Computed values

Formula & Space group & Case & Functional & Quadrupole coupling constant e²qQ/h of ⁷⁵As [MHz] & EFG asymmetry parameter η & Spin-up minus spin-down electron count in the atom's Voronoi cell [electrons] & Integrated s spin density inside the atomic PAW sphere [electrons] & Site-projected net spin of p character (PAW sphere) [electrons] \\
\hline
zinc-blende gallium monoarsenide & F-43m, #216 & defect pair of a substitutional O impurity at the As site and a vacant Ga site, charge 0, spin 1, about Cs symmetry, nucleus: As with 4 Ga at 2.45 to 2.47 Å, 4.09 Å from the atom with the most spin, mean of 2 alike & HSE06 & 9.23 & 0.85 & 0.035 & 0.001 & 0.021 \\